Calculated properties

formula & system & theory & remark & most negative segregation energy from an interstitial site in bulk NiSi2 (negative if segregation is favoured) [eV] \\
\hline
interstitial O at the coincidence interface of Si-terminated NiSi2(111) with O-terminated α-quartz SiO2(0001) & solute coverage 1 atom per 0.88 nm², 7:4 coincidence cell, 19.1° rotation, SiO2 strained 2.4% and 2.4% & RPBE & not checked against measurements; an idealized interface, with no sites tried inside the SiO2; the partner has distorted; may depend strongly on the coverage & -3.36 \\